DFT results

Within ωB97X-D3(BJ), gaseous GeFCl3⁺ (doublet, cation of: trichlorofluorogermane) is found to have a zero-point energy of 0.181 eV, a lowest harmonic wavenumber of 109 cm-1 and a highest harmonic wavenumber of 816 cm-1.
gaseous nPrCOOH (name: butyric acid) was studied in ωB97X-D3(BJ), where its zero-point energy equals 3.267 eV.
gaseous PO2(OH)⁻ (doublet, anion of: hydroxodioxophosphorus) was studied in ωB97X-D3(BJ), where its zero-point energy equals 0.590 eV, its lowest harmonic wavenumber equals 293 cm-1 and its highest harmonic wavenumber equals 3854 cm-1.
Within ωB97X-D3(BJ), gaseous Os(OH)3⁻ (singlet, anion of: trihydroxoosmium) (remark: a ground state's spin is unsure) is found to have a zero-point energy of 1.133 eV, a lowest harmonic wavenumber of 176 cm-1 and a highest harmonic wavenumber of 3715 cm-1.
gaseous CuCp(thf)⁺ (doublet, cation of: (cyclopentadienyl)(tetrahydrofuran)copper) was studied in ωB97X-D3(BJ), where its zero-point energy equals 5.500 eV.
gaseous Si2H3 (name: disilenyl radical) was studied in ωB97X-D3(BJ), where its zero-point energy equals 0.604 eV, its lowest harmonic wavenumber equals 166 cm-1 and its highest harmonic wavenumber equals 2244 cm-1.
gaseous RhHF2⁺ (quartet, cation of: difluorohydridorhodium) was studied in ωB97X-D3(BJ), where its zero-point energy equals 0.295 eV.
gaseous NiCl2(NH3)⁺ (doublet, cation of: amminedichloronickel) was studied in ωB97X-D3(BJ) (remark: a ground state's spin is unsure), where its zero-point energy equals 1.129 eV, its lowest harmonic wavenumber equals 49 cm-1 and its highest harmonic wavenumber equals 3552 cm-1.
gaseous TaCpCl4 (name: tetrachloro(cyclopentadienyl)tantalum) was studied in ωB97X-D3(BJ), where its zero-point energy equals 2.503 eV.
Within ωB97X-D3(BJ), gaseous Ni(PF3)4⁺ (doublet, cation of: tetrakis(trifluorophosphine)nickel) is found to have a zero-point energy of 1.170 eV.
gaseous InBr3(NHMe2)⁻ (doublet, anion of: tribromo(dimethylamine)indium) was studied in ωB97X-D3(BJ), where its zero-point energy equals 2.661 eV.
Within ωB97X-D3(BJ), gaseous BH2Ph⁺ (doublet, cation of: phenylborane) is found to have a zero-point energy of 2.984 eV.
gaseous Rh(acac)(chd) (name: (acetylacetonato)(1,3-cyclohexadiene)rhodium) was studied in ωB97X-D3(BJ), where its zero-point energy equals 6.544 eV.
gaseous RhClBr2⁺ (quartet, cation of: dibromochlororhodium) was studied in ωB97X-D3(BJ) (remark: a ground state's spin is unsure; the ion may have a lower form), where its zero-point energy equals 0.086 eV.
Within ωB97X-D3(BJ), gaseous Mo(cod)(CO)⁺ (doublet, cation of: carbonyl(1,5-cyclooctadiene)molybdenum) is found to have a zero-point energy of 5.250 eV.
gaseous GaH3(thf)⁺ (doublet, cation of: trihydrido(tetrahydrofuran)gallium) was studied in ωB97X-D3(BJ), where its zero-point energy equals 3.750 eV.